Calculated properties

MgPdBi2 (Pm, #6) was studied in r2SCAN+rVV10, where its formation energy per atom equals -0.32 eV per atom.
Th4CoC3 (Pm-3m) was studied in r²SCAN, where its computed bandgap energy equals 0.00 eV.
Within r²SCAN, the (11-20) surface of W3B (R-3c) is found to have an E_vac − EF of 4.34 eV.
VMn2 (I4/mmm, #139) was studied in PBEsol, where its bulk modulus equals 276 GPa.
Zn3MnVN4 (C2, #5) was studied in r²SCAN, where its volume per atom equals 11.9 Å³ per atom.
Within r²SCAN, LuSc3O6 (Ia-3, #206) is found to have a calculated density of 5.44 g cm⁻³, a signed distance to the hull of all other phases (positive above) of 17 meV atom⁻¹ and a cohesive energy of 7.19 eV per atom.
ZnBeSe2 (P-4m2) was studied in r2SCAN+rVV10, where its magnetic moment per atom equals 0.00 Bohr magnetons per atom.
the (10-17) KScTe2 surface (R-3m, #166) was studied in r2SCAN+rVV10, where its surface energy per unit area equals 0.44 J m⁻².
Within r2SCAN+U+rVV10, Sn2VO5 (Pc, #7) is found to have a formation energy per atom of -2.08 eV per atom.
Within r2SCAN+rVV10, LaScSnO5 (Pbam, #55) is found to have a calculated density of 5.85 g cm⁻³ and a cohesive energy of 6.42 eV per atom.
ScAlP2 (P3m1) was studied in r2SCAN+rVV10, where its volume per atom equals 19.6 Å³ per atom.
the (01-11) ScW2Re2C4 surface (P-3m1, #164) was studied in r²SCAN, where its E_vac − EF equals 4.31 eV.
ZrAsTe (Immm) was studied in r2SCAN+rVV10, where its bulk modulus equals 71 GPa.
Within HSE06, Ba3SrCa4Re8O24 (Pmm2) is found to have a formation energy per atom of -2.12 eV per atom.
Within r²SCAN, HfO2 (Pmn2_1, #31) (spin-paired calculation) is found to have a computed bandgap energy of 4.34 eV. In the lab, HfO2 (monoclinic, P21/c) shows a band gap of 5.8 eV.
Within r²SCAN, the (112) Ti4Mn2InSn surface (P-4m2, #115) is found to have a surface energy per unit area of 1.43 J m⁻².